Computed values

r2SCAN with spin–orbit coupling run on trigonal BaLiPO4 (space group P31c) finished: r2SCAN+SOC band gap = 5.22 eV
r2SCAN shifted to the HSE06 gap run on tetragonal AlTcSi (space group P4/nmm) finished: n(0) = 3.94, electronic dielectric constant = 15.5, refractive index at 589 nm = 4.56, static electronic birefringence = 0.263, birefringence value (Δn) at λ = 589 nm = 0.349, direct absorption onset at α = 1 μm⁻¹ = 1.81 eV
r2SCAN+rVV10 run on La2SnI8 (space group C2/m) finished: valence-band density-of-states effective mass = 3.8 m0, Nv at 300 K = 1.9e+20 cm⁻³, valence-band separation Ev1 − Ev2 = 0.54 eV
r2SCAN+U run on monoclinic UCs2I4Cl2 (space group C2/m) finished: effective electron mass in the a direction = 8.8 m0, electron m* (∥ b) = 18 m0
r2SCAN run on monoclinic Pd3Mg9La (space group C2/m) finished: mean Bader charge on lanthanum atoms = 1.11 e, mean Bader charge on magnesium atoms = 1.10 e, mean Bader charge on palladium atoms = -3.67 e
r2SCAN run on orthorhombic SnSr2S5 (space group P2_12_12) finished: elastic stiffness C44 = 36.7 GPa, elastic stiffness C55 = 31.2 GPa, elastic stiffness C66 = 25.1 GPa
r2SCAN run on monoclinic CaSeO3 (space group P2_1/c) finished: electron effective mass for density of states calculations = 2.6 m0, effective density of states in the conduction band at 300 K = 1.1e+20 cm⁻³, gap to the next-higher conduction band = 0.08 eV, effective hole mass = 4.6 m0, valence-band density-of-states effective mass = 8.8 m0, Nv at 300 K = 6.6e+20 cm⁻³
HSE06 run on monoclinic CsEuN3H6 (space group C2/c) finished: computed bandgap energy = 0.53 eV